With RPBE on r²SCAN geometries, we obtain for interstitial Mo in VN in P-6m2 (remark: not checked against measurements; it pushes an atom of V off its site) a Mo defect formation energy (reference: elemental bulk Mo) of 10.03 eV.
With optB86b-vdW on r²SCAN geometries, we obtain for a substitutional vanadium impurity at the Hf site in HfN in Fm3̄m (remark: not checked against measurements) a solution energy of V relative to bulk V and bulk Hf of 1.65 eV.
Calculations on the point defect Mo_Nb in NbSi₂ in P6₂22 (chemical potentials bounded by the elemental phases or spontaneous vacancy formation, competing compounds not considered) with RPBE on r²SCAN geometries (remark: not checked against measurements) yield a defect formation energy of dissolved Mo, Nb-rich chemical potentials, bulk Mo reference of 0.38 eV and a defect formation energy of dissolved Mo, Si-rich chemical potentials, bulk Mo reference of -1.20 eV.
With r²SCAN, we obtain for the point defect Auᵢ in Ti₂CN in I4₁/amd (alloy with an ordered atomic arrangement) (remark: not checked against measurements; it pushes an atom of C off its site) an Au defect formation energy (reference: elemental bulk Au) of 10.48 eV.
Calculations on the point defect Au_C in MoC in P6̄m2 with RPBE on r²SCAN geometries (remark: not checked against measurements) yield a defect formation energy of dissolved Au, carbon chemical potential from diamond, Au from its bulk of 8.33 eV.
With optB86b-vdW on r²SCAN geometries, we obtain for the point defect Ni_C in ZrC in Fm3̄m (chemical potentials bounded by the elemental phases or spontaneous vacancy formation, competing compounds not considered) (remark: not checked against measurements) a defect formation energy of dissolved Ni, Zr-rich chemical potentials, bulk Ni reference of 1.75 eV and a defect formation energy of dissolved Ni, C-rich chemical potentials, bulk Ni reference of 2.94 eV.
Calculations on the point defect Mg_Si in Ni₂Si in Pnma with optB86b-vdW on r²SCAN geometries (remark: not checked against measurements) yield a solution energy of Mg relative to bulk Mg and bulk Si of 1.00 eV.
With r²SCAN, we obtain for the point defect Cr_Nb in NbC in Fm3̄m (remark: not checked against measurements) a solution energy of Cr relative to bulk Cr and bulk Nb of 1.68 eV.
Calculations on one He atom in amorphous Y2O3 (at one cell's lowest site, centred 1.78 Å from the nearest atom of the undisturbed glass, closest contact He to O 2.42 Å) with rev-vdW-DF2 on r²SCAN+rVV10 geometries (remark: not checked against measurements; a learned potential made the glass; bonds of the glass change; counted from a lower form of the glass) yield a dissolution energy (referenced to the free gas, negative if favorable) of 0.28 eV.
With r²SCAN, we obtain for the point defect Ru_Ni in NiSi₂ in Fm3̄m (remark: not checked against measurements) a solution energy of Ru relative to bulk Ru and bulk Ni of -0.70 eV.
With r²SCAN+rVV10 on r²SCAN geometries, we obtain for a single Y impurity in carbon-doped silicon oxide (SiCOH) with 25% CH₂ bridging (charge state q = +3, electron chemical potential at midgap, average over the cells' most stable sites) (remark: not checked against measurements; the glass is a bond-switching model) a formation energy in the Y-rich limit (bulk Y reference) of 2.27 eV and a solution energy relative to a free yttrium atom of -2.07 eV.
With optB86b-vdW on r²SCAN geometries, we obtain for the point defect Ta_Al in Ni₂Al₃ in P3̄m1 (lowest-energy inequivalent site, rich limits bounded by the elemental phases or spontaneous vacancy formation, competing compounds not considered) (remark: not checked against measurements) a defect formation energy of dissolved Ta, Ni-rich chemical potentials, bulk Ta reference of 0.58 eV and a defect formation energy of dissolved Ta, Al-rich chemical potentials, bulk Ta reference of 1.61 eV.
Calculations on the bound S–vacancy pair, with the vacancy on the Al site, in Ni₃Al in Pm3̄m (S coordinated by 12 Ni, vacancy formation energy included, S referenced to S₂ gas and removed Al to elemental Al) with RPBE on rescaled r²SCAN geometries (remark: not checked against measurements; run without spin, though r2SCAN would give the crystal moments) yield a solution energy E_sol excluding zero-point energy of 1.68 eV and a heat of solution with the ZPE correction calculated in r2SCAN of 1.69 eV.
With r²SCAN, we obtain for the point defect Sc_Al in NiAl in Pm3̄m (chemical potentials bounded by the elemental phases or spontaneous vacancy formation, competing compounds not considered) (remark: not checked against measurements) a defect formation energy of dissolved Sc, Ni-rich chemical potentials, bulk Sc reference of -0.71 eV and a defect formation energy of dissolved Sc, Al-rich chemical potentials, bulk Sc reference of 0.35 eV.
Calculations on one H2O molecule in non-crystalline LaAlO₃ (most favorable site in one cell, center to nearest glass atom 2.27 Å before insertion, shortest contact after insertion 1.53 Å for H–O) with r²SCAN on r²SCAN+rVV10 geometries (remark: not checked against measurements; a learned potential made the glass; for the intact gas, which may also react with the glass) yield a dissolution energy (referenced to the free gas, negative if favorable) of -0.81 eV.
Calculations on one NH3 molecule in non-crystalline GeS₂ (most favorable site in one cell, center to nearest glass atom 1.3 Å before insertion, shortest contact after insertion 1.98 Å for N–Ge) with PBE0-D3(BJ) on r²SCAN+rVV10 geometries (remark: not checked against measurements; a learned potential made the glass) yield a dissolution energy (referenced to the free gas, negative if favorable) of -1.11 eV.
Calculations on the point defect Mn_Si in Pd₂Si in P6̄2m (energetically preferred site among the inequivalent ones) with r²SCAN (remark: not checked against measurements) yield a solution energy of Mn relative to bulk Mn and bulk Si of 0.85 eV.
Calculations on Ir on Ru's site in RuAl in Pm-3m (rich limits set by the pure elements or spontaneous vacancies, ignoring other compounds) with RPBE on r²SCAN geometries (remark: not checked against measurements) yield a defect formation energy of dissolved Ir, Ru-rich chemical potentials, bulk Ir reference of -0.82 eV and a defect formation energy of dissolved Ir, Al-rich chemical potentials, bulk Ir reference of -2.09 eV.
With PBEsol on r²SCAN geometries, we obtain for Mn_i in amorphous Si₃N₄ (charge state q = +1, electron chemical potential at midgap, average over the cells' most stable sites) (remark: not checked against measurements; a learned potential made the glass; the guest binds to a flaw of the glass in some cells) a formation energy in the Mn-rich limit (bulk Mn reference) of 1.16 eV and a solution energy relative to a free manganese atom of -3.39 eV.
Calculations on Fe_i in amorphous HfO₂ (charge state q = -1, electron chemical potential at midgap, average over the cells' most stable sites) with r²SCAN+rVV10 on r²SCAN geometries (remark: not checked against measurements; a learned potential made the glass; charge or spin leaves the guest in some cells; the glass settled further in some cells) yield a formation energy in the Fe-rich limit (bulk Fe reference) of 3.85 eV and a solution energy relative to a free iron atom of -1.03 eV.
With optB86b-vdW on r²SCAN geometries, we obtain for the point defect Rh_Mo in Mo₂C in Pbcn (remark: not checked against measurements) a solution energy of Rh relative to bulk Rh and bulk Mo of 0.96 eV.
Calculations on the bound Cl–vacancy pair, with the vacancy on the Ta site, in Ta₂AlC in P6₃/mmc (Cl with 3 Al and 1 Ta neighbors, including Ta vacancy formation, chemical potentials from gaseous Cl₂ for Cl and the pure element for Ta) with RPBE on rescaled r²SCAN geometries (remark: not checked against measurements) yield a solution energy E_sol excluding zero-point energy of 4.00 eV and a heat of solution with the ZPE correction calculated in r2SCAN of 4.03 eV.
Calculations on the point defect Au_Ir in IrSi in Pnma (chemical potentials bounded by the elemental phases or spontaneous vacancy formation, competing compounds not considered) with RPBE on r²SCAN geometries (remark: not checked against measurements) yield a defect formation energy of dissolved Au, Ir-rich chemical potentials, bulk Au reference of 1.03 eV and a defect formation energy of dissolved Au, Si-rich chemical potentials, bulk Au reference of -0.30 eV.
Calculations on a substitutional vanadium atom in Zr in P6₃/mmc with RPBE on r²SCAN geometries (remark: not checked against measurements) yield a V defect formation energy (reference: elemental bulk V) of 0.91 eV.
With PBEsol on r²SCAN geometries, we obtain for the point defect Hf_Ti in Ti₂N in P4₂/mnm (chemical potentials bounded by the elemental phases or spontaneous vacancy formation, competing compounds not considered) (remark: not checked against measurements) a defect formation energy of dissolved Hf, Ti-rich chemical potentials, bulk Hf reference of 0.49 eV and a defect formation energy of dissolved Hf, N-rich chemical potentials, bulk Hf reference of -1.72 eV.
Calculations on an extra Co atom in amorphous SiO2 of low density (charge -1, Fermi level at mid-gap, mean over cells' lowest sites) with PBEsol on r²SCAN geometries (remark: not checked against measurements; the glass is a bond-switching model) yield a formation energy in the Co-rich limit (bulk Co reference) of 5.87 eV and a solution energy relative to a free cobalt atom of 0.05 eV.
Calculations on the point defect Sb_N in NbN in P6̄m2 with RPBE on r²SCAN geometries (remark: not checked against measurements) yield an E_sol(Sb) vs. bulk Sb and N₂ of 9.23 eV.
With r²SCAN, we obtain for Ir on Si's site in ZrSi2 in Cmcm (the lowest of the inequivalent sites) (remark: not checked against measurements) a solution energy of Ir relative to bulk Ir and bulk Si of -0.27 eV.
With RPBE on rescaled r²SCAN geometries, we obtain for C trapped at a vacancy of B in HfB2 in P6/mmm (C next to 3 B, including the vacancy's formation, C taken from CH4 with release of H2, removed B referred to the pure element) (remark: not checked against measurements) a solution energy E_sol excluding zero-point energy of 3.45 eV and a heat of solution with the ZPE correction calculated in r2SCAN of 2.90 eV.
With PBEsol on r²SCAN geometries, we obtain for the point defect Ga_N in Ta₅N₆ in P6₃/mcm (remark: not checked against measurements) an E_sol(Ga) vs. bulk Ga and N₂ of 4.54 eV.
With r²SCAN+rVV10, we obtain for one N2 molecule in x = 1.5 composition of a-SiOₓ modeled by Si₄₄O₆₆ (most favorable site in one cell, center to nearest glass atom 3 Å before insertion, shortest contact after insertion 2.96 Å for N–O) (remark: not checked against measurements; the glass is a bond-switching model; a lower site may be missing) a dissolution energy (referenced to the free gas, negative if favorable) of -0.31 eV and a zero-point correction to the dissolution energy of 0.03 eV.
Calculations on an extra Li atom in amorphous Ni50Ta50 (relaxed from the largest voids, mean over sites) with r²SCAN (remark: not checked against measurements; a learned potential made the glass) yield a formation energy in the Li-rich limit (bulk Li reference) of 1.20 eV and a solution energy at the transition state of the lowest-barrier hop (bulk Li reference) of 2.35 eV.